DFT results

When a neutral vacant scandium site (next to 4 In and 8 Sc) in ordered Sc$_{3}$In$_{0.5}$Ga$_{0.5}$ [P4/mmm] (periodic cell with 32 atoms) is calculated with r2SCAN+SOC (remark: doubtful: the average over energy may be far from the value at the Fermi level itself, and can even change the other way), the density of states N(E) averaged over approximately E$_{F}$ ± 0.4 eV is 1.304 states/eV per atom.